DFT results

Within HSE06 hybrid DFT, tetragonal Al4 Co2 Cu1 Pt1 (No. 139) (remark: doubtful: it includes the strain energy of another functional's geometry) is found to have an E_f of -0.66 eV atom⁻¹.